{"formula": "HP-bismuth oxide", "case": "(101̄0) surface plane, slab: large", "xc": "the study of adsorption in HSE06+D4 (starting from r²SCAN's structures)", "adsorption energy of OH by HSE06+D4 [eV]": 1.44}
{"formula": "NiHf(BO3)2", "sg": "Pnn2", "xc": "r²SCAN+U", "volume [Å³/atom]": 10.4}
{"formula": "K23Bi8CuCl48", "sg": "P1", "xc": "HSEsol", "volume [Å³/atom]": 31.1}
{"formula": "tetragonal dihafnium silicide (Hf₂Si)", "sg": "#140", "xc": "r2SCAN", "volume [Å³/atom]": 18.5}
{"formula": "Sc6Hf2WC8", "sg": "Cm", "case": "interstitial He", "xc": "r2SCAN", "remark": "in a cell of 17 atoms", "binding energy of one added He atom [eV]": -0.55, "volume that one added He atom takes up [Å³]": 2.0}
{"formula": "hexagonal CsW₃Te₃", "sg": "#176", "xc": "r²SCAN+rVV10", "net magnetic moment [μB/atom]": 0.00}
{"formula": "monoclinic Ba₃₂Y₁₅IrO₄₈F₁₆", "sg": "#8", "xc": "HSE06", "computed band gap with spin-orbit coupling [eV]": 3.09}
{"formula": "monoclinic AgMg₈Cd₇Te₁₆", "sg": "#6", "xc": "r2SCAN", "shear modulus [GPa]": 10, "Young's modulus [GPa]": 28}
{"formula": "Sc3Hf2N5", "sg": "I4/mmm", "xc": "r²SCAN+rVV10", "density [g/cm³]": 8.23, "energy above competing phases [meV/atom]": 5, "cohesive energy [eV/atom]": 7.22, "states at Fermi level [per eV per atom]": 0.18}
{"formula": "monoclinic silicon disulfide (SiS₂)", "sg": "#15", "xc": "DD-r²SCANH", "computed band gap [eV]": 5.01}
{"formula": "orthorhombic CsGaTiO₄", "sg": "#33", "xc": "r2SCAN", "formation energy [eV/atom]": -2.63}
{"formula": "hexagonal NbPo₂", "sg": "#194", "xc": "HSE06", "computed band gap [eV]": 0.28}
{"formula": "GaIr2O6", "sg": "P321", "xc": "r2SCAN", "volume [Å³/atom]": 10.2}
{"formula": "tetragonal Li₅BeVSiO₈", "sg": "#111", "xc": "r2SCAN", "bulk modulus [GPa]": 103}
{"formula": "tetragonal ordered Mg₀.₂₅Cd₀.₅Zn₀.₂₅S", "sg": "#82", "xc": "HSE06", "computed least direct gap [eV]": 2.94, "computed band gap with spin-orbit coupling [eV]": 2.93}
{"formula": "PtTe2", "sg": "P-3m1", "case": "(0001) surface", "xc": "r2SCAN", "adsorption energy of O by r2SCAN [eV]": 2.27, "adsorption energy of OOH by r2SCAN [eV]": 4.46, "adsorption energy of O less that of OOH by r2SCAN [eV]": -2.19}